Calculated properties

| compound | symmetry | theory | net magnetic moment [μB per atom] |
|---|---|---|---|
| orthorhombic Fe3Pt4Ga | Pmmm | DFT (PBEsol) | 1.21 |